Calculated properties

two-atom system of uncharged Mg and Ta in free space, lowest state found, impact parameter b = 0, vs. E<sub>cm</sub>
functional: scalar-relativistic ωB97M-V
remark: not checked against measurements; lacks spin-orbit coupling, which matters here
classical turning point at 1 eV: 2.284 Å
classical turning point at 3 eV: 2.014 Å
classical turning point at 10 eV: 1.646 Å
classical turning point at 30 eV: 1.323 Å
classical turning point at 100 eV: 1.020 Å

Si substituting for Mo at the coincidence interface of tetragonal MoSi2(110) with β-Si3N4(0001), one antisite atom per 0.53 nm², matched at 3:1 surface cells, rotated by 29.9°, Si3N4 strained by 3.1% and 2.8%
functional: RPBE
remark: the same calculation in r2SCAN missed its lab check; an idealized interface, with no sites tried inside the Si3N4; the two sides sheared, so it depends on the coverage; the fracture surfaces are metastable; includes a transfer of charge that parted faces wouldn't have
per-antisite change in the ideal work of separation (Rice–Wang), Si<sub>3</sub>N<sub>4</sub> fracture surface, negative if embrittling: 0.39 eV

SiClI3 adsorbed on Co/Si-terminated CoSi(100)
functional: RPBE//rev-vdW-DF2
remark: the same calculation in rev-vdW-DF2 missed its lab check; an adsorbate has partly split
adsorption energy E<sub>ads</sub> (negative = bound): -1.25 eV
reaction energy of formation from gaseous HCl, SiH<sub>4</sub>, HI and H<sub>2</sub>: -3.65 eV

amorphous In-Ga-Zn oxide (In:Ga:Zn = 1:4:1), In atom (with a share of the trapped electrons; neighbours O at 2.10, 2.14, 2.21 and 2.57 Å; nearest metal Ga at 2.67 Å; 1.56 Å from the defect) at an O vacancy holding one H (charge -1; as H on metal; the missing O was bonded to 1 In and 2 Ga; nearest metals Ga at 1.5 Å, In at 1.6 Å, Ga at 2.3 Å, Ga at 3.3 Å and Zn at 3.6 Å)
functional: DFT (r2SCAN)
remark: not checked against measurements; a learned potential made the glass; metals trap two of the electrons, and in HSE06 such forms are almost never as stable as charge +1; without the cell's charged background, about 0.2 eV higher per unit of positive charge; with the core hole its sign may differ
initial-state In 1s core-level shift (CLS) from the mean In binding energy in the defect-free film: 0.14 eV
initial-state In 1s core-level binding energy shift relative to the same atom in the defect-free structure: -0.06 eV